DFT results

Within r2SCAN+rVV10, C13H10O3S4 (P-1) is found to have a per-atom electron population of the occupied S(3p) states of 3.8 and a sulfur 3p band centre (filled states only, valence band top at zero) of -5.05 eV. Ag2Cr2TiSe6 (P-31m) was studied in r2SCAN, where its E_above_hull equals 15 meV/atom, its cohesive energy (E_coh) equals 3.72 eV per atom and its ρ equals 6.01 g cm⁻³.